ScMoGa2 (Pmm2) by PBEsol → longest distance from Ga to its first shell of neighbours 3.178 Å
In3Ga5Sb8 (Pm), +0.5% uniaxial strain along [001] by PBE → longest distance from Ga to its first shell of neighbours 2.761 Å, mean transverse strain -0.105 %